Calculated properties

N≡Si3 in place of •Si≡Si3 near the (001) Si/SiO2 interface (0.8 Å into the Si from interface 2) was studied in r2SCAN (remark: one site in one model; one charge is only metastable; the same calculation in HSE06 missed its lab check), where its ε(0/-1) − E_VBM, Si equals 0.86 eV and its ε(-1/-2) − E_VBM, Si equals 1.23 eV.